Simulation summary

Within PET-OMat-S (machine-learned potential), tetragonal TiPtNi2 (P4/mmm) is found to have a lowest optical phonon frequency at Γ (imaginary shown as negative) of 149.9 1/cm.
hexagonal LiAuGe2 (P-6m2) was studied in HSE (remark: doubtful: the gap is so narrow that the bands may be inverted), where its hole effective mass mh* harmonically averaged over directions equals 0.471 m_0.